Task: estimate the r2SCAN result for a S-on-As substitution (SAs) in ordered InP₀.₇₅As₀.₂₅ in Pmm2 (site fraction 1/4).
Answer: unit-cell edge length a 4.213 Å, lattice parameter b 8.439 Å, c 5.974 Å, doped-site bond distance d_avg, averaged over the 4 nearest neighbours 2.648 Å and relative change in volume per atom 0.523 %

Task: estimate the r2SCAN result for Pb2Sn2S3Te in P-1.
Answer: unit-cell edge length a 4.267 Å, lattice parameter b 7.355 Å, c 7.407 Å, density 6.628 g/cc, ⟨d_NN⟩ 2.969 Å and shortest nearest-neighbor distance 2.924 Å

Task: estimate the r2SCAN result for V substituting for Ir in CrIr3 in Pm-3m (1 in 24).
Answer: unit-cell edge length a 3.806 Å, doped-site bond distance d_avg, averaged over the 12 nearest neighbours 2.685 Å and relative change in volume per atom -0.030 %

Q: What does r2SCAN give for the hafnium tantalum germanide HfTa₂Ge₂ in P4/mbm?
A: The unit-cell edge length a is 6.953 Å, the c is 3.533 Å, the density is 13.33 g/cc, the ⟨d_NN⟩ is 2.641 Å and the shortest nearest-neighbor distance is 2.586 Å.

Task: estimate the r2SCAN result for a Cd-on-Au substitution (CdAu) in Pt₃Au₂ intermetallic in P3̄m1 (site fraction 1/14).
Answer: unit-cell edge length a 2.799 Å, c 11.91 Å, doped-site bond distance d_avg, averaged over the 12 nearest neighbours 2.841 Å and relative change in volume per atom 0.139 %

Q: What does r2SCAN give for Y substituting for Hf in Hf2ZrNi in P4/mmm (1 in 16)?
A: The unit-cell edge length a is 3.205 Å, the c is 7.513 Å, the doped-site bond distance d_avg, averaged over the 4 nearest neighbours is 2.894 Å and the relative change in volume per atom is 1.280 %.

Q: What does HSE06+D3 give for ordered In₀.₅Ga₀.₅Te in P3m1?
A: The unit-cell edge length a is 4.190 Å, the c is 35.48 Å, the density is 5.416 g/cc, the ⟨d_NN⟩ is 2.688 Å and the average spacing between neighboring layers is 8.870 Å.

Q: What does HSE06 give for lead(II) titanate in P2₁/m?
A: The unit-cell edge length a is 3.839 Å, the lattice parameter b is 6.230 Å and the c is 6.823 Å.

Q: What does r2SCAN give for Cu5In in P-62m?
A: The unit-cell edge length a is 4.599 Å and the c is 4.264 Å.

Task: estimate the r2SCAN result for SrTaIr₂Al intermetallic in I4̄m2.
Answer: unit-cell edge length a 4.231 Å and c 11.24 Å

Q: What does PBEsol give for a Fe-on-Cr substitution (FeCr) in francium chromium selenide Fr₂CrSe₂ in Ibam (site fraction 1/6)?
A: The unit-cell edge length a is 7.459 Å, the lattice parameter b is 14.56 Å, the c is 6.655 Å, the doped-site bond distance d_avg, averaged over the 4 nearest neighbours is 2.470 Å and the relative change in volume per atom is -0.602 %.

Task: estimate the r²SCAN+D3(BJ) result for a S-on-Te substitution (STe) in dicopper telluride in C2/m (site fraction 1/8).
Answer: unit-cell edge length a 7.713 Å, lattice parameter b 3.867 Å, c 7.345 Å, doped-site bond distance d_avg, averaged over the 6 nearest neighbours 2.412 Å and relative change in volume per atom -2.121 %